compound  symmetry  case  method  result
Ga6P4AsSb  P3m1  -  r²SCAN  a 3.958 angstrom; c 19.44 angstrom
NpSe(110) surface  #225  thickness t = 12.1 Å  LDA  work function φ 3.20 eV